Calculations on Ti<sub>4</sub>WRu<sub>3</sub> (No. 123) with HSE06 yield an electronic density of states near the Fermi level (within about 0.2 eV) of 0.377 states/eV per atom.

Calculations on Ti<sub>4</sub>RhAu<sub>3</sub> (No. 139) with PBEsol yield an electronic density of states near the Fermi level (within about 0.2 eV) of 1.098 states/eV per atom, a VRH shear modulus G of 70.79 GPa, a Young's modulus (Voigt–Reuss–Hill average) of 187.4 GPa, an elastic stiffness constant C<sub>11</sub> of 253.9 GPa, an elastic stiffness constant C<sub>12</sub> of 124.2 GPa and an elastic stiffness constant C<sub>13</sub> of 141.3 GPa.

Experiment gives MnS2 (pyrite, Pa-3) an ordered moment of 5 μB (for Mn). Calculations on MnS2 (P-3m1) with rVV10 yield an electronic density of states near the Fermi level (within about 0.2 eV) of 0.341 states/eV per atom, an average band velocity magnitude at E<sub>F</sub> of 2.182 10⁵ m/s, a DOS spin polarization near E<sub>F</sub> of -45.39 % and a maximum spin magnetic moment on a single atom of 2.822 μB.

With PBEsol, we obtain for VNb5N3 (Cm) an electronic density of states near the Fermi level (within about 0.2 eV) of 0.442 states/eV per atom, a VRH shear modulus G of 135.9 GPa, a Young's modulus (Voigt–Reuss–Hill average) of 350.1 GPa, a ν<sub>VRH</sub> of 0.288, a longitudinal wave velocity of the polycrystalline aggregate of 7.512 km/s and a transverse acoustic velocity v<sub>T</sub> in polycrystalline form of 4.100 km/s.

Calculations on kotulskite (PdTe) (P63/mmc) (+2.4% biaxial strain in the (10-10) plane) with PBEsol yield an electronic density of states near the Fermi level (within about 0.2 eV) of 0.510 states/eV per atom, an average band velocity magnitude at E<sub>F</sub> of 5.706 10⁵ m/s, a polarization-averaged intraband plasma energy of 5.773 eV, a directionally averaged resistivity–mean free path product of 11.15 10⁻¹⁶ Ω m², an elastic strain energy of 8.328 meV per atom and a mean in-plane stress σ<sub>∥</sub> (positive = tensile) of 2.545 GPa.

With r2SCAN, we obtain for CdAgCu (No. 107) an electronic density of states near the Fermi level (within about 0.2 eV) of 0.261 states/eV per atom, an average band velocity magnitude at E<sub>F</sub> of 12.95 10⁵ m/s, a polarization-averaged intraband plasma energy of 9.066 eV, a bare in-plane plasma frequency ω<sub>p</sub>,ab of 9.303 eV, a c-axis Drude plasma frequency of 8.575 eV and a directionally averaged resistivity–mean free path product of 8.251 10⁻¹⁶ Ω m².

With r²SCAN+SOC, we obtain for VPt<sub>5</sub> (No. 123) an electronic density of states near the Fermi level (within about 0.2 eV) of 1.022 states/eV per atom.

Calculations on Zr4AlC2As (P-6m2) with HSE06 yield an electronic density of states near the Fermi level (within about 0.2 eV) of 0.379 states/eV per atom.

With r2SCAN, we obtain for BAl4Sb3As2 (R3m) an electronic density of states near the Fermi level (within about 0.2 eV) of 0.047 states/eV per atom.

With HSE12s, we obtain for ZrTiPbS<sub>2</sub> (No. 63) an electronic density of states near the Fermi level (within about 0.2 eV) of 0.561 states/eV per atom.

With TM, we obtain for RbVTe<sub>3</sub> (No. 20) (on the lattice of CsVTe3) (remark: doubtful) an electronic density of states near the Fermi level (within about 0.2 eV) of 0.288 states/eV per atom.

Calculations on TaZr<sub>3</sub>C<sub>2</sub>N<sub>2</sub> (No. 65) with BEEF-vdW yield an electronic density of states near the Fermi level (within about 0.2 eV) of 0.302 states/eV per atom.

With HSE12, we obtain for BaAg<sub>4</sub>La (No. 216) an electronic density of states near the Fermi level (within about 0.2 eV) of 0.618 states/eV per atom.

Calculations on Ti<sub>3</sub>Cu (No. 123) with HSE06 yield an electronic density of states near the Fermi level (within about 0.2 eV) of 0.425 states/eV per atom.

With SOGGA, we obtain for SrAg<sub>2</sub>P<sub>2</sub> (No. 139) (on the lattice of SrPd2P2) an electronic density of states near the Fermi level (within about 0.2 eV) of 0.293 states/eV per atom.

Calculations on RhSn<sub>2</sub> (No. 140) (-1% biaxial strain in the (001) plane) with HSE06 yield an electronic density of states near the Fermi level (within about 0.2 eV) of 0.300 states/eV per atom, an elastic strain energy of 3.149 meV per atom and a mean in-plane stress σ<sub>∥</sub> (positive = tensile) of -2.602 GPa.